Calculated properties

La3Gd5O12 (space group I212121) | DFT (r2SCAN) | average net Bader charge per La atom: 2.10 e | average net Bader charge per Gd atom: 2.12 e | average net Bader charge per O atom: -1.41 e
SrFe(AsO4)2 (space group C2/m) | r2SCAN+U | density: 4.38 g/cm3